DFT results

LDA (VWN) predicts that tetragonal ScAgTe₂ [P-4m2, No. 115] (remark: doubtful: it includes the strain energy of another functional's geometry) has an energy relative to the P-3m1 structure of 75.01 meV/atom.